DFT results

orthorhombic Na2N2O3·H2O (Pbcm) by r2SCAN -> C44 11.7 GPa, C55 3.5 GPa, C66 20.4 GPa
tetragonal La2Ir3PdGa4 (P-4m2) by r2SCAN -> average Bader volume of La 20.8 Å³, average Bader volume of Ir 24.5 Å³, average Bader volume of Pd 19.3 Å³, average Bader volume of Ga 13.9 Å³
orthorhombic Sc3Ni4Sn2Si2 (Immm) by r2SCAN -> density of states at the Fermi level 0.43 per eV per atom
monoclinic YCuMgSe3 (P2_1/m) by r2SCAN -> Vzz(Mg) -0.47 ×10²¹ V/m², magnesium electric field gradient (EFG) asymmetry parameter 0.08, Mg quadrupolar coupling magnitude 2.26 MHz, max. NQR freq. (Mg) 0.677 MHz
tetragonal BaMg2AgGa (I4mm) by r2SCAN -> ε1 at 633 nm -7.2, ε2 at 633 nm 18
orthorhombic SrMg5Sn2 (Immm) by r2SCAN -> density of states at the Fermi level with spin-orbit coupling 0.28 per eV per atom
cubic DyMg3 (Fm-3m) by r2SCAN -> ωp 4.74 eV, square root of the mean-square Fermi velocity 6.77 ×10⁵ m/s, ρ0 × λ 14.9 ×10⁻¹⁶ Ω m²
LaGaBi2 (P4/mmm) by r2SCAN+rVV10 -> absorptive part of the interband relative permittivity at 3 eV 14, absorptive part of the interband relative permittivity at 5 eV 6.6
Pb4GeTeS4 (R3m) by r2SCAN+rVV10 -> minimum germanium–sulfur bond distance d_min 2.88 Å, minimum lead–sulfur bond distance d_min 2.88 Å, minimum germanium–tellurium bond distance d_min 2.90 Å
enargite-type Cu3PSe4 by r2SCAN shifted to the HSE06 gap -> refractive index na at 589 nm 3.16, refractive index nb at 589 nm 3.44, refractive index nc at 589 nm 3.83
monoclinic Na2Ru(NO)(NO2)4(OH)·2H2O (C2/m) by r2SCAN -> density of states effective mass for electrons 20 mₑ, CB effective density of states at 300 K 2.2e+21 cm^-3, E_CB2 − E_CB1 0.05 eV, effective mass of holes 2.5 mₑ, density-of-states mass md* for holes 7.8 mₑ, valence band effective density of states Nv at 300 K 5.5e+20 cm^-3
triclinic LaAg2ZnF8 (P-1) by HSE06 -> calculated band gap in one spin channel 5.09 eV
MnNiAl2 (P4/mmm) by r2SCAN -> width of the energy range where the principal components of Re ε differ in sign 0.00 eV, average imaginary part of the interband relative permittivity (800–2500 nm) 25
hexagonal SrPd6Ga4 (P-6m2) by r2SCAN -> Vzz(Sr) -2.62 ×10²¹ V/m², strontium electric field gradient (EFG) asymmetry parameter 0.00, Sr quadrupolar coupling magnitude 19.4 MHz, max. NQR freq. (Sr) 3.23 MHz
Ag7ZnAl4 (C2/m) by r2SCAN -> absorptive part of the interband relative permittivity at 3 eV 13, absorptive part of the interband relative permittivity at 5 eV 2.9
RbGaUCl6 (P-31c) by r2SCAN+U -> density of states effective mass for electrons 23 mₑ, CB effective density of states at 300 K 2.8e+21 cm^-3, energy offset of the next same-spin conduction band 0.00 eV, energy distance to the bottom of the conduction band of opposite spin 0.89 eV, effective mass of holes 5.4 mₑ, density-of-states mass md* for holes 3.8 mₑ
SrCu4Zn4 (I4/m) by r2SCAN -> absorptive part of the interband relative permittivity at 3 eV 5.4, absorptive part of the interband relative permittivity at 5 eV 4.7
cubic Ra4Nb3VO12 (Im-3m) by r2SCAN+U -> density of states at the Fermi level with spin-orbit coupling 0.17 per eV per atom
Ta2Ni9Ge (P4/mmm) by r2SCAN -> ε1 at 633 nm 5.7, ε2 at 633 nm 30
Zr6PdSn2 (P-62m) by r2SCAN -> C11 192 GPa, C12 75.6 GPa, C13 94.1 GPa, C33 145 GPa, C44 70.1 GPa
Ca2ScPt4Ga3 (P-4m2) by r2SCAN -> ρλ along the worst axis 38.5 ×10⁻¹⁶ Ω m²
Na2(H2SeO3)(SeO4)·H2O (Cmc21) by r2SCAN with spin–orbit coupling -> valence-band spin splitting 3 meV, spin splitting ΔCB 7 meV
V2CrMn (F-43m) by r2SCAN -> free-carrier plasma energy without interband screening 4.86 eV, lowest-energy plasmon 10.05 eV, solar absorptance of an opaque sample 42 %, luminous transmittance of a 10 nm thick film 14 %, average imaginary part of the interband relative permittivity (800–2500 nm) 29
monoclinic ReBrCl6 (C2/c) by r2SCAN+rVV10 -> hole effective mass mh* at 18° to the [10−1] axis 3.5 mₑ, hole effective mass mh* at 8° to the [101] axis 18 mₑ, effective mass of holes in the b direction 25 mₑ
C11H8Cl2N2OZn (C2/c) by r2SCAN+rVV10 -> C11 14.3 GPa, C12 9.8 GPa, C13 12.7 GPa, C22 25.3 GPa, C23 14.7 GPa, C33 33.1 GPa
orthorhombic Pd3Au2B (Immm) by r2SCAN -> Pd 4d PDOS per atom integrated over occupied states 9.2, Pd 4d-band center vs. EF (occupied states) -3.28 eV, Au 5d PDOS per atom integrated over occupied states 9.8, Au 5d-band center vs. EF (occupied states) -4.06 eV, B 2p PDOS per atom integrated over occupied states 2.2, B 2p-band center vs. EF (occupied states) -5.31 eV
La2ScIn (P21/m) by r2SCAN -> formation enthalpy -0.31 eV/atom
triclinic MgGaSn (P-1) by r2SCAN -> volume-normalised absorption cross-section of a small spherical particle in water over 400–700 nm 11 μm²/μm³, volume-normalised absorption cross-section of a small spherical particle in water over 700–1350 nm 2.4 μm²/μm³
rhombohedral NiMn2Ti3(PO4)6 (R3) by r2SCAN+U -> ∂Eg/∂p -25.7 meV/GPa, calculated band gap volume deformation potential 3.36 eV, calculated logarithmic volume derivative of the minimum direct bandgap 3.38 eV, d ln M/d ln V 0.00, bulk modulus 131 GPa
rhombohedral Li4AmAs2 (R-3m) by r2SCAN -> magnetic moment at the Am site 6.59 μ_B, magnetic moment at the As site -0.06 μ_B
rhombohedral Hf2VCo3 (R-3m) by r2SCAN -> modulus of rigidity 90.4 GPa, Young's modulus 236 GPa, Poisson coefficient 0.30, volumetric mass density 11.7 g/cm³, bulk modulus 200 GPa, A^U 0.79
orthorhombic Pt6Cu5Sn (Immm) by r2SCAN -> formation enthalpy -0.26 eV/atom